{"compound": "monoclinic YSc₂In₃Se₆", "space_group": "C2/m", "system": "Sb substitutional on Se (site 1 of 2), 1 in every 18 substituted", "method": "PBEsol", "calculated gap between filled and empty levels [eV]": 0.000}
{"compound": "Sc6Cu2O", "space_group": "P21/c", "system": "neutral O vacancy, 36-atom cell", "method": "HSE06", "calculated gap between filled and empty levels [eV]": 0.136}
{"compound": "triclinic CuWO₄", "space_group": "P1̄", "system": "Cd substitutional on W, 1 in every 4 substituted", "method": "revM11", "remark": "not the ground state", "calculated gap between filled and empty levels [eV]": 6.479, "net spin moment of the cell [μB]": 2, "largest spin moment on one atom [μB]": 0.978}
{"compound": "In3Ga4AlAs8", "space_group": "Cm", "method": "vdW-DF2", "calculated gap between filled and empty levels [eV]": 0.076}
{"compound": "rhombohedral ZrNb₃O₆", "space_group": "R3̄", "system": "W substitutional on Nb, 1 in every 12 substituted", "method": "DD-r²SCANH", "calculated gap between filled and empty levels [eV]": 1.271, "net spin moment of the cell [μB]": 1, "largest spin moment on one atom [μB]": 0.458}
{"compound": "monoclinic HgSbTeI", "space_group": "Cm", "system": "In substitutional on Hg, 1 in every 6 substituted", "method": "LDA", "calculated gap between filled and empty levels [eV]": 0.000}
{"compound": "open-framework Si (Si24)", "system": "substitutional Se atom (site 1 of 3), 1 in every 36 substituted", "method": "r²SCAN", "calculated gap between filled and empty levels [eV]": 0.000}
{"compound": "orthorhombic Ge₇C", "space_group": "Imm2", "system": "neutral C-on-Ge antisite (site 2 of 7), 32 atoms/cell", "method": "LDA", "calculated gap between filled and empty levels [eV]": 0.000}
{"compound": "orthorhombic AgCrTiS₄", "space_group": "I2₁2₁2₁", "system": "As substitutional on S (next to 1 Ag, 2 Cr and 1 Ti), 1 in every 16 substituted", "method": "r²SCAN", "remark": "doubtful: the moment doesn't fit the electron count, so bands are partly filled on this k-mesh", "calculated gap between filled and empty levels [eV]": 0.000}
{"compound": "orthorhombic InCu₃Ga₄O₈", "space_group": "Pmm2", "system": "Si substitutional on Ga (site 1 of 2), 1 in every 8 substituted", "method": "vdW-DF2", "calculated gap between filled and empty levels [eV]": 0.000}
{"compound": "enargite-type Cu₃PSe₄", "method": "AM05", "calculated gap between filled and empty levels [eV]": 0.084}
{"compound": "NaAuS", "space_group": "P63/mmc", "system": "neutral S vacancy, 24-atom cell", "method": "r²SCAN", "calculated gap between filled and empty levels [eV]": 0.000}
{"compound": "2H-MoTe₂", "space_group": "P6₃/mmc", "system": "Lu substitutional on Mo, 1 in every 8 substituted", "method": "HSE06", "calculated gap between filled and empty levels [eV]": 0.000}
{"compound": "cubic Cu₃N", "space_group": "Pm3̄m", "system": "Mn substitutional on Cu, 1 in every 24 substituted", "method": "r²SCAN", "remark": "doubtful: the moment doesn't fit the electron count, so bands are partly filled on this k-mesh", "calculated gap between filled and empty levels [eV]": 0.000}
{"compound": "beta-NaN₃", "system": "C substitutional on N (4-fold site), 1 in every 39 substituted", "method": "r²SCAN", "remark": "doubtful: the run may have ended in a false, metastable or unconverged electronic or spin state", "calculated gap between filled and empty levels [eV]": 0.000}
{"compound": "chalcopyrite ZnSiP₂", "space_group": "I4̄2d", "system": "Rh substitutional on Si, 25% Rh-doped", "method": "HSE06", "calculated gap between filled and empty levels [eV]": 0.000}
{"compound": "trigonal ordered AlAs₀.₅Sb₀.₅", "space_group": "P3m1", "system": "neutral As vacancy (site 2 of 2), 32 atoms/cell", "method": "r²SCAN+D3(BJ)-ATM", "remark": "doubtful: the moment doesn't fit the electron count, so bands are partly filled on this k-mesh", "calculated gap between filled and empty levels [eV]": 0.000}
{"compound": "PbCdSn2Te4", "space_group": "P2/m", "system": "neutral Te vacancy (next to 1 Cd, 2 Pb and 3 Sn), 32-atom cell", "method": "HSE06", "calculated gap between filled and empty levels [eV]": 0.000}
{"compound": "SbSe2", "system": "neutral Sb-on-Se antisite in a sheet, 48-atom cell", "method": "r²SCAN", "calculated gap between filled and empty levels [eV]": 0.000}
{"compound": "trigonal Lu₂O₂S", "space_group": "P3̄m1", "system": "neutral S vacancy, 30 atoms/cell", "method": "DD-PBE0+SOC", "calculated gap between filled and empty levels [eV]": 1.901}
{"compound": "rhombohedral ordered In₀.₆₂₅Ga₀.₃₇₅As", "space_group": "R3", "system": "Si substitutional on Ga, 1 in every 6 substituted", "method": "r²SCAN", "calculated gap between filled and empty levels [eV]": 0.000}
{"compound": "tetragonal Cu₂CoSnSe₄", "space_group": "I4̄2m", "system": "Zn substitutional on Cu, 1 in every 8 substituted", "method": "r²SCAN", "calculated gap between filled and empty levels [eV]": 0.000}
{"compound": "trigonal ordered In₀.₅Ga₀.₅Se₀.₅Te₀.₅", "space_group": "P3m1", "method": "LDA", "calculated gap between filled and empty levels [eV]": 0.125}
{"compound": "stannite Cu₂ZnGeTe₄", "system": "Pd substitutional on Cu, 1 in every 10 substituted", "method": "PBEsol", "calculated gap between filled and empty levels [eV]": 0.000}